Simulation summary

r²SCAN+rVV10 run on Si(110) surface with each topmost Si atom bonded to one F atom, etch step F2(g) → F (on the site's own Si and its neighbour Si) + F (on the site's own Si), with the surface's Si-Si parted (the first reaction of F2 near the Si-Si back bond of (*Si)(*SiF)SiF2; once the site has reacted with 1 F2), cell area 1.25 nm² finished: TS bond distance of the F–F bond cleaved in the reaction = 1.45 Å
PBEsol run on Ni (Fm-3m), freestanding 0.52-nm-thick (100)-oriented thin film, decomposed using atomic-sphere projections, conduction along [011] at 300 K, film of 3 atomic planes finished: proportion of the total ballistic conductance G_bal in atomic plane 1, counting from the top = 33.7 %, proportion of the total ballistic conductance G_bal in atomic plane 2, counting from the top = 32.7 %
PBEsol + Kubo-Greenwood run on Ti5Si3 (P63/mcm), randomly placed Si vacancies, 6.2 per 100 lattice sites, or 17% of the Si sites, begun with parallel moments, atoms at rest, averaged over directions (remark: may be somewhat high, as the method gives the perfect crystal a resistivity too; the host has few or slow carriers, so it may be off severalfold; relaxed without spin) finished: residual electrical resistivity of the up-spin subband alone (initial moments taken as spin up) = 280 μΩ·cm, spin-down residual resistivity (spin antiparallel to the initial moments) = 280 μΩ·cm
r²SCAN+rVV10//rev-vdW-DF2 run on solid Hf(C5H15N2Si)3Cl (C5H15N2Si has SMILES CN(C)[N-][Si](C)(C)C), molecular crystal, space group P21/c, 4 formula units per primitive cell, hypothetical packing copied from the Zr analogue (remark: the same calculation in rev-vdW-DF2 missed its lab check on differences between like compounds) finished: sublimation energy excluding zero-point and thermal contributions = 138.6 kJ mol⁻¹, ΔH_sub(298 K) estimated as ΔE_static − 2RT = 133.6 kJ mol⁻¹
HSE06 run on interstitial C near the interface of amorphous HfO2 on amorphous InGaZn4O7, 4.3 Å into the amorphous HfO2 from interface 1, bonded to 3 O at charge +4, bonded to 1 Hf + 2 O at charge +2 (remark: one site in one model; shallow levels aren't counted; includes a wider rearrangement of the stack) finished: stable charge q between the valence and conduction band edges of a-InGaZn4O7 = 4 e
optB88-vdW//rev-vdW-DF2 run on surface reaction TaBr5_ad → TaBr4_ad + Br_ad on Si-terminated TaSi2(10-12) in the presence of 13.8 coadsorbed H per nm², supercell area of 1.53 nm² (remark: the same calculation in rev-vdW-DF2 missed its lab check on clean surfaces' barriers; it binds differently on the clean surface) finished: TS energy shift, covered minus clean surface, gas-referenced = 1.32 eV
PBEsol run on Ir35Ti65 as a non-crystalline solid, quenched from the melt (remark: a learned potential made the glass) finished: typical distance from each Ir atom to its closest Ir neighbor = 2.79 Å, typical nearest-neighbor distance dNN from Ir sites to Ti atoms = 2.50 Å, typical distance from each Ti atom to its closest Ti neighbor = 2.73 Å
rev-vdW-DF2 run on CHC(CH)O* dissociation into CHCO* and CH* on the Al/Ru-terminated RuAl(110) surface finished: C–C separation in the transition state of the bond undergoing scission = 2.26 Å, transition-state imaginary-mode wavenumber with immobile slab atoms, sign dropped = 269 cm^-1, Q_ads^TS (Bader, net) = -1.38 e, zero-point vibrational energy correction to the forward reaction barrier = -0.07 eV
LAK on r²SCAN geometries run on a-GaZnO (Ga:Zn = 1:2), Ga atom (bonded to 4 O at 1.83 to 1.85 Å), pristine, quenched model 7 (remark: such values missed their lab check; a learned potential made the glass) finished: gallium-71 quadrupolar coupling C_Q = 4.7 MHz
r²SCAN on HSE06 geometries run on monoclinic ZrO2 (P21/c), N on O's site next to N on O's site, charge +2, spin 1, on the O site with 3 Zr at a mean 2.09 Å and the O site with 3 Zr at a mean 2.09 Å, about C1 symmetry, nucleus: Zr with 6 O at 2.03 to 2.31 Å and 1 N at 2.35 Å, 3.13 Å from the atom with the most spin (remark: the ground state is unsure; the isotropic part is numerically unsure by about 3 MHz; the isotropic part lacks core polarization; in a test radical the isotropic part was over 25% off the all-electron value) finished: ⁹¹Zr Fermi contact term A_iso = -19.9 MHz
HSE06 on r²SCAN geometries run on In-Ga-Zn oxide (amorphous, 1:4:1 metal atomic ratio), O atom (bonded to 3 Ga; 3.02 Å from the defect) at an O vacancy holding two H (charge 0; as two H on metals; the missing O was bonded to 1 In, 1 Ga and 1 Zn; nearest metals Zn at 2.1 Å, Ga at 2.2 Å, In at 2.6 Å, Ga at 2.8 Å and Zn at 3.1 Å) (remark: such values missed their lab check; a learned potential made the glass) finished: C_Q (e²qQ/h) of ¹⁷O = 4.08 MHz
HSE06 on r²SCAN geometries run on In-Ga-Zn oxide (amorphous, 3:1:1 metal atomic ratio), In atom (bonded to 5 O; 3.71 Å from the defect) at an O vacancy with one H 2.9 Å away (charge -1; as H on metal; the missing O was bonded to 2 In, 1 Ga and 1 Zn; the metals nearest to the vacant site are In at 1.4 Å, Ga at 1.7 Å, In at 2.5 Å, Zn at 2.5 Å and In at 3.6 Å) (remark: such values missed their lab check, which had only other elements; a learned potential made the glass; metals trap two of the electrons, and in HSE06 such forms are almost never as stable as charge +1) finished: indium-115 quadrupolar coupling C_Q = 187 MHz
r2SCAN run on Sn on Zn's site near the interface of amorphous Al2O3 on amorphous InGaZn4O7, 2.7 Å into the amorphous InGaZn4O7 from interface 2, at a site bonded to 4 O (remark: one site in one model; not converged with the cell's size; the same calculation in HSE06 missed its lab check) finished: effective correlation energy U_eff at charge state +1 = -1.41 eV
PBEsol on r²SCAN geometries run on niobium in place of an nickel atom in amorphous Ni55W45, site average (remark: not checked against measurements; a learned potential made the glass; only 1 site gave a value; sites were chosen for an easy hop of the host's atom) finished: Em into a neighbouring V_Ni = 0.05 eV
HSE06 on r²SCAN+rVV10 geometries run on polar orthorhombic (Pca21) Hf0.5Zr0.5O2 with Sr on 3.12% of the cation sites and compensating vacancies on 1.56% of the O sites, (001) film at -2% biaxial strain, one quasi-random Zr16Hf15SrO63 cell, lowest unconstrained path found for polarization reversal in 32 formula units finished: calculated energy gap (at the transition state) = 5.3 eV
ωB97M-V/SMD//B3LYP-D4 run on the second intermediate in the aqueous cleavage of the Al-P bond of AlCl2(H2O)-PH2 (a cluster model of AlP) by HF, 3 further explicit waters, etchant at 1 mol/L, a path on which the metal first binds the new group; at this point: with the bond whole and a new group other than water on the metal finished: Al-P Wiberg bond order (bond to the leaving group) = 0.43, net atomic charge of the aluminum centre from intrinsic atomic orbitals = 1.13 e, IAO charge q(P) of the leaving atom = 0.22 e, Wiberg bond order of the new Al–F bond = 0.46
r2SCAN run on In-Ga-Zn oxide (amorphous, 1:2:1 metal atomic ratio), Ga atom (bonded to 5 O; 3.68 Å from the defect) at an O vacancy (charge 0; the missing O was bonded to 2 Ga and 1 Zn; nearest metals Zn at 1.6 Å, Ga at 1.7 Å, Ga at 2.3 Å, Ga at 2.8 Å and Zn at 3.7 Å) (remark: not checked against measurements; a learned potential made the glass; with the core hole its sign may differ) finished: initial-state contribution to the Ga 1s binding energy shift from the average over Ga atoms in the defect-free film = 0.16 eV, initial-state ΔBE(Ga 1s) vs. the same atom without the defect = 0.14 eV
rev-vdW-DF2 run on HCOO adsorbed on Ir(211) precovered with 12.8 F per nm², 1.09 nm² cell (remark: this method missed its lab check on clean surfaces) finished: formation energy relative to H2O(g), CH4(g) and H2(g) = 1.84 eV, ΔΔE_ads vs. clean surface (positive = weaker binding) = 1.42 eV
rev-vdW-DF2//r²SCAN+rVV10 run on initially clean rutile SnO2(110) with 4.7 O atoms per nm² each replaced by 2 Br atoms, reaction O(surface) + 2 HBr(g) → 2 Br(surface) + H2O(g), 1.29 nm² supercell (remark: not checked against measurements; sensitive to the slab's thickness) finished: cumulative average reaction energy up to this coverage, starting from zero = -1.37 eV, average reaction energy from 3.1 per nm² to this coverage = -0.28 eV
HISS run on Ge, aluminum substitutional neighboring a nitrogen substitutional, spin-polarized, total moment 1 μB at charge state -1 and 0 μB at charge state -2 (remark: one charge is never the lowest (negative U); from an extrapolated curve; such barriers missed their lab check, and real ones can be far lower) finished: classical hole trapping barrier from configuration-coordinate potential energy curves, defect charge -2 before capture = 0.09 eV
HSE06-D3//r²SCAN+rVV10 run on MgCp2 adsorbed on bare In0.5Ga0.5As(110), molecular adsorption, coverage 0.69 nm⁻² (remark: the same calculation in r2SCAN+rVV10 missed its lab check; partly dissociated, with a bond stretched by over 18%; the alloy is an ordered stand-in) finished: energy of adsorption, negative when adsorption is favorable = -1.34 eV
PBEsol run on in-plane migration of the substitutional Cl plus Al-site vacancy pair along the Σ3 (112)[1-10] symmetric tilt boundary of NiAl with the CsCl structure (remark: not checked against measurements; the defect's lowest form includes an antisite, and might come apart) finished: point-defect segregation energy from bulk NiAl (negative if exothermic) = -1.23 eV
harmonic transition-state theory on r²SCAN+rVV10//rev-vdW-DF2 run on *Ti(CH3)Cl3 + *AlI2 → *Ti(CH3)Cl2 + *AlClI2 on Al-terminated Al3Ti(110) (remark: the same calculation in rev-vdW-DF2 missed its lab check on barriers; may include the slab's own magnetism) finished: log10(kf/s⁻¹) at 200 °C, per site at unit coverages = 8.7, log10(kf/s⁻¹) at 300 °C, per site at unit coverages = 9.5, log10(kf/s⁻¹) at 400 °C, per site at unit coverages = 10.0, log10 of the reverse rate coefficient in s⁻¹ per surface site at 300 °C, for unit coverages of the reacting species = 10.5
DD-r²SCAN run on alpha-Al2O3, hafnium-for-aluminum substitution neighboring a lanthanum-for-aluminum substitution, lowest-energy configuration for each charge state (remark: the supercell may bias an open shell's anisotropy; not checked against measurements) finished: lowest principal value of the defect elastic dipole, q = -1, Fermi energy at the valence-band maximum (expansion positive) = 40.3 eV, P2 (principal elastic dipole components ordered P1 ≤ P2 ≤ P3, positive = expansive), q = -1, EF = E_VBM = 62.0 eV, maximum eigenvalue of the elastic dipole tensor Pij for q = -1 and EF = E_VBM (positive = expansive) = 72.1 eV
r²SCAN+rVV10 run on Fe/Zn(0001) (single adatom, B step, triangular microfacet) (remark: this method missed its lab check on metal adatoms; a lower site may have been missed; the adatom is metastable, as it's lower once it enters or rearranges the surface) finished: adsorption energy at the step foot, relative to the free atom (negative = bound) = -3.460 eV
PBEsol on HSE06 geometries run on monoclinic HfO2 (P21/c), Sr on Hf's site next to interstitial Cu, charge 0, spin 1/2, about C1 symmetry, nucleus: Hf with 7 O at 2.04 to 2.29 Å, 3.77 Å from the atom with the most spin (remark: hardly checked against measurements for such a metal; the isotropic part lacks core polarization) finished: A_iso(¹⁷⁷Hf) = 3.93 MHz, ¹⁷⁷Hf anisotropic hyperfine parameter b (A∥ = a + 2b) = 1.14 MHz
r²SCAN+rVV10 run on wurtzite ZnO with Y on 4.17% of the cation sites and compensating vacancies on 2.08% of the cation sites, stress-free, one quasi-random Zn45Y2O48 cell, lowest unconstrained path found for polarization reversal in 48 formula units (remark: not checked against measurements) finished: ΔEsw (switching barrier) = 55.7 meV per formula unit
HSE06 run on interstitial H atom in the vicinity of the a-La2O3/a-HfO2 interface, host a-HfO2, depth from interface 1: 5.2 Å, bonded neighbors: 1 O at q = +1, 3 Hf at q = -1 (remark: one site in one model; one charge is only metastable; the H stays a proton, with its electrons on the stack's own atoms; this method missed its lab check; includes rebonding) finished: vertical transition level relative to the a-La2O3 valence band maximum, q = 0 → +1 = 3.10 eV, lattice relaxation energy following the vertical 0 → +1 transition = 1.67 eV, offset ΔQ of the potential energy minima in the configuration coordinate diagram, +1/0 = 16.2 amu^½ Å
HSE06 on r²SCAN geometries run on In-Ga-Zn oxide (amorphous, 4:1:1 metal atomic ratio), O atom (bonded to 4 In; 3.88 Å from the defect) at an O vacancy with one H 2.6 Å away (charge -1; as H on metal; the missing O was bonded to 3 In and 1 Zn; the metals nearest to the vacant site are Ga at 1.7 Å, In at 1.7 Å, In at 2.5 Å, In at 2.9 Å and Zn at 3.2 Å) (remark: such values missed their lab check; a learned potential made the glass; metals trap two of the electrons, and in HSE06 such forms are almost never as stable as charge +1) finished: C_Q (e²qQ/h) of ¹⁷O = -2.68 MHz
CCSD(T)//ωB97X-D3(BJ) run on gas-phase dissociation BH(tBu)2 → BH(tBu) + tBu (remark: not checked against measurements) finished: bond dissociation energy (BDE) at 0 K = 4.02 eV
r2SCAN run on regular As-As bond with added 2 F near the interface of Al2O3 on As-terminated GaAs(001), at a depth of 1.0 Å in GaAs, measured from interface 1 between its upper As-terminated (001) face and Al2O3 (remark: one site in one model; the passivant doesn't stay bonded at the defect; the defect moves or rebonds away from this site; not checked against measurements) finished: passivation energy ΔE_pass w.r.t. molecular F2 at EF − E_VBM = Eg/2 in GaAs (< 0 if exothermic) = -9.93 eV, passivation reaction energy (negative if exothermic) from 2 HF, releasing H2 (Fermi level at mid-gap of GaAs) = -4.29 eV
optB86b-vdW on r²SCAN geometries run on AuAl2 intermetallic (Fm-3m), tungsten-for-aluminum substitution (remark: not checked against measurements) finished: heat of solution of tungsten (references: bulk W and bulk Al) = 3.32 eV